Calculations on a surface Ga atom (bonded to 4 O, and to N of the adsorbate; 0.8 Å below the adsorbate-free surface's top heavy atom) beside reacted Sn(NMe2)4 (turned into C8H25N4Sn (with H from the slab, on Ga and O)) on OH-terminated amorphous InGaZnO<sub>4</sub> (6.9 OH nm⁻²) (0.86 nm⁻² coverage) with HSE06 ΔSCF on r2SCAN+rVV10 geometries (remark: its lab check passed, but had no case like this; one small patch, and a learned potential made the glass; the surface is metastable, as it has a lower form; other products may be lower) yield a XPS chemical shift of Ga 2p3/2 from the substrate component of 0.36 eV.